Computed values

Fe3LiC (#221) was studied in AM05, where its D(E) averaged from about 0.2 eV below to about 0.2 eV above EF equals 0.758 states/eV per atom, its spin polarisation of the electronic states near the Fermi level equals -81.65 % and its highest spin magnetic moment among all atomic sites equals 1.627 μ_B.